Computed values

[r²SCAN] La5ZnPb3 (P63/mcm): atomic volume = 32.4 Å3/atom
[r2SCAN+U] Li5CrBr4Cl4 (Cmmm): atomic volume = 20.8 Å3/atom